formula & case & functional & remark & result \\
\hline
amorphous mixed oxide of indium, gallium and zinc in the atomic proportions 1:1:4 & Zn atom (bonded to 3 O and 1 H; to 4 O without the defect; 1.73 Å from the defect) at an O vacancy holding one H (charge +1; as H on metal; the missing O was bonded to 4 Zn; nearest metals Zn at 2.1 Å, Zn at 2.3 Å, Zn at 2.4 Å, Zn at 2.6 Å and Zn at 3.3 Å) & r²SCAN & such values missed their lab check; a learned potential made the glass; includes a lasting rearrangement of the glass & quadrupole coupling C_Q of ⁶⁷Zn -17.5 MHz; field-gradient asymmetry η 0.51 \\
an adlayer of atomic Br on Hf/N-terminated HfN(100) & 1.03 nm² cell & optB88-vdW//rev-vdW-DF2 & not checked against measurements; the program warned about an electronic state & mean formation energy per adsorbate (1.0 per nm², against Br2(g)) -3.13 eV; mean formation energy per adsorbate (1.9 per nm², against Br2(g)) -3.08 eV; mean formation energy per adsorbate (3.9 per nm², against Br2(g)) -2.99 eV; mean formation energy per adsorbate (4.9 per nm², against Br2(g)) -2.97 eV; mean formation energy per adsorbate (5.8 per nm², against Br2(g)) -2.84 eV; mean formation energy per adsorbate (7.8 per nm², against Br2(g)) -2.74 eV \\
gaseous Rh(OH)2⁺ & singlet, cation of: dihydroxorhodium & ωB97X-D3(BJ) & a ground state's spin is unsure & Hirshfeld charge on the Rh atom 0.95 e; Hirshfeld charge on each hydroxo ligand 0.03 e \\
corundum (alumina) & gallium substitutional on aluminum complexed with a fluorine substitutional on oxygen (GaAl–FO), charge +1, atom: F with 3 Al at 1.92 to 2.18 Å and 1 Ga at 2.27 Å, part of the defect & PBEsol ΔSCF on r2SCAN geometries & such values missed their lab check, which had only other elements & core-level F 1s binding-energy shift (relative to F on O's site at charge +1) -0.20 eV \\